DFT results

Q: What does r2SCAN with semicore states give for an O atom (bonded to 2 In, 1 Ga and 1 Zn at 1.95 to 2.29 Å) in melt-quenched amorphous InGaZnO4 (quench rate 3 K/ps) (defect-free, quenched sample 7) (remark: such values missed their lab check; a learned potential made the glass)?
A: The quadrupole coupling C_Q of ¹⁷O is -1.86 MHz.

Q: What does transition-state theory on r2SCAN+rVV10 give for the reaction [C2H3O2]* + MoF6 → F* + [C2H3O2]MoF5 at a full inhibitor layer of acetic acid (bound by AcOH + OH* → C2H3O2* + H2O; 3.4 per nm²), less one molecule per cell, on amorphous SiO2 film surface with an areal OH density of 4.1/nm² (1.45 nm² cell, gas at 10 Pa) (remark: not checked against measurements; from a constrained structure, not a true saddle; one patch of a glass that a learned potential made; the slab has a lower form; with estimated vibrations)?
A: The log10 of the net rate per site in s⁻¹, ignoring competing reactions (250 °C) is -3.6, the log10 of the net rate per site in s⁻¹, ignoring competing reactions (400 °C) is -2.7 and the log10 of the net rate per site in s⁻¹, ignoring competing reactions (550 °C) is -2.2.